DFT results

| Crystal | Case | Method | Remark | Result |
|---|---|---|---|---|
| diamond cubic silicon | point defect Re_i, overall spin moment 1 μB when the defect charge is 0, 2 μB when it is -1 | DD-r2SCAN | the spin is unsure; such values missed their lab check | emission FWHM at 0 K for electron capture in charge state 0 0.06 eV; emission FWHM at 0 K for hole capture in charge state -1 0.06 eV |
| germanium-I | point defect V_Ge, overall spin moment 1 μB when the defect charge is -3, 0 μB when it is -4 | DD-r2SCAN | one charge would lose its carrier to a band; such values missed their lab check | emission FWHM at 0 K for hole capture in charge state -4 0.05 eV |